Calculated properties

hybrid DFT (HSE06) run on beta-gallium oxide, defect pair of the hydrogen interstitial and sulfur on the oxygen site (Hᵢ–S_O), O site with 3 Ga ligands, mean bond length 1.91 Å, net spin moment 1 μB when the charge is +2 and 0 μB when it is +1 (remark: one charge is never the lowest (negative U); the pair isn't bound at some charges; the host also self-traps holes; such barriers missed their lab check, and real ones can be far lower) finished: classical h⁺ capture barrier (CCD curve crossing, q_initial = +1) = 0.01 eV, Marcus barrier for hole capture in charge state +1 = 0.02 eV
HISS run on monoclinic hafnium oxide (space group P2₁/c), defect pair of tungsten on the hafnium site and silicon on the hafnium site (W_Hf–Si_Hf), total magnetization (μB): 1 for q = -1, 2 for q = -2, metastable minimum for q = -1 (remark: may be a broken-symmetry spin state; a lower electronic state was found; such barriers missed their lab check, and real ones can be far lower) finished: classical barrier for electron capture at charge state -1 (configuration-coordinate diagram) = 0.03 eV, activation barrier for capture of an electron at charge -1, Marcus model = 0.02 eV